DFT results

We ran G₀W₀@r2SCAN, with spin-orbit coupling where it matters, averaged at 300 K, over all directions on MgNaBO₃ in No. 15 and found that its average hole effective mass (G0W0) is 1.61 m0.
When CaMg₂N₂ (calcium magnesium nitride) in No. 164 (start: r²SCAN, carriers: holes) is calculated with G₀W₀@r2SCAN, with spin-orbit coupling where it matters, averaged at 300 K, over all directions, the average hole effective mass (G0W0) is 1.14 m0.
When HgAg₂GeSeS₃ in No. 31 (start: r²SCAN, carriers: holes) is calculated with G₀W₀@r2SCAN, with spin-orbit coupling where it matters, averaged at 300 K, over all directions, the average hole effective mass (G0W0) is 0.785 m0.
We ran G₀W₀@r2SCAN, with spin-orbit coupling where it matters, averaged at 300 K, over all directions on InNaS₂ in No. 166 and found that its average hole effective mass (G0W0) is 0.895 m0.
When AlY₃O₆ in No. 148 is calculated with G₀W₀@r2SCAN, with spin-orbit coupling where it matters, averaged at 300 K, over all directions, the average hole effective mass (G0W0) is 2.19 m0.
We ran G₀W₀@r2SCAN, with spin-orbit coupling where it matters, averaged at 300 K, over all directions on titanite-type TaAlCaO₅ and found that its average hole effective mass (G0W0) is 2.97 m0.
When Sn₃Cd₂O₈ in No. 212 is calculated with G₀W₀@r2SCAN, with spin-orbit coupling where it matters, averaged at 300 K, over all directions, the average hole effective mass (G0W0) is 7.04 m0.
We ran G₀W₀@r2SCAN, with spin-orbit coupling where it matters, averaged at 300 K, over all directions on Zr3SnO8 in P-43m and found that its average hole effective mass (G0W0) is 3.80 m0.
When Al₂ZnGeN₄ in No. 121 is calculated with G₀W₀@r2SCAN, with spin-orbit coupling where it matters, averaged at 300 K, over all directions, the average hole effective mass (G0W0) is 1.14 m0.
We ran G₀W₀@r2SCAN, with spin-orbit coupling where it matters, averaged at 300 K, over all directions on Ga₂GeSe in No. 122 and found that its average hole effective mass (G0W0) is 0.581 m0.
We ran G₀W₀@r2SCAN, with spin-orbit coupling where it matters, averaged at 300 K, over all directions on AlAsO4 in I-4 and found that its average hole effective mass (G0W0) is 14.98 m0.
Measurements on GaN (P63mc) find a hole mass of 0.6 m_e (density-of-states). When zincblende gallium mononitride in No. 216 is calculated with G₀W₀@r2SCAN, with spin-orbit coupling where it matters, averaged at 300 K, over all directions, the average hole effective mass (G0W0) is 0.936 m0.